Simulation summary

TiMo (Cmmm)
functional: r2SCAN
volume per atom: 15.8 Å³ per atom

Sn₃S₅Se (P3m1), -0.75% biaxial strain in the (0001) plane
functional: HSE06@PBE
calculated direct band gap: 1.957 eV

ordered MgS₀.₆Se₀.₄ (R3m)
functional: r2SCAN
calculated energy gap: 3.45 eV

GaAlNP (Pmm2), +2% biaxial strain in the (001) plane, other dimensions held
functional: PBEsol
remark: doubtful
N(E) within ~0.2 eV of EF: 0.033 states/eV per atom